First-principles data

rhombohedral FeCrO3 [R3c, no. 161], +2% equibiaxial strain in (0001)
functional: DFT-PBE
out-of-plane strain normal to (0001): -1.961 %

trigonal ZnCdCaO3 [P3m1, no. 156], -1.5% equibiaxial strain in (0001)
functional: DFT-PBEsol
out-of-plane strain normal to (0001): 1.677 %

hexagonal ordered InGa0.5Al0.5O3 [P-6m2, no. 187], +3.6% equibiaxial strain in (0001)
functional: DFT-PBEsol
out-of-plane strain normal to (0001): -3.406 %

Li2IrReO6 [R3], -1% biaxial strain in the (0001) plane
functional: DFT-PBEsol
out-of-plane strain normal to (0001): 1.121 %

rhombohedral Ag2Au5 [R-3m, no. 166], +1.5% equibiaxial strain in (0001)
functional: DFT-PBE
out-of-plane strain normal to (0001): -1.621 %

trigonal Mo3Ti2HfN6 [P3m1, no. 156], +0.8% equibiaxial strain in (0001)
functional: DFT-r2SCAN
out-of-plane strain normal to (0001): -0.490 %

trigonal ordered Sn0.125Si0.875C [P3m1, no. 156], -0.8% equibiaxial strain in (0001)
functional: DFT-r2SCAN
out-of-plane strain normal to (0001): 0.161 %

hexagonal ordered AlSe0.5S0.5 [P-6m2, no. 187], -1.6% equibiaxial strain in (0001)
functional: PBE+D3(BJ)
out-of-plane strain normal to (0001): 0.813 %